DFT results

## rhombohedral Li3CaMnN3 (space group No. 148)
r2SCAN results
largest sphere-integrated spin magnetisation: 1.62 μB